At the transition-state theory on optB88-vdW//r²SCAN+rVV10 level, the reaction MoCl5 → MoCl4* + Cl* at a full inhibitor layer of butanethiol (bound by BuSH + F* → C4H9S* + HF; 4.2 per nm²), less one molecule per cell, on a-HfO₂ (F coverage: 6.7 nm⁻²) (1.19 nm² supercell, gas pressure 10 Pa) (remark: not checked against measurements; one patch of a glass that a learned potential made; the slab has a lower form; with estimated vibrations) shows a base-10 logarithm of the unimolecular rate constant from the adsorbed state in s⁻¹ at 400 °C of 3.5.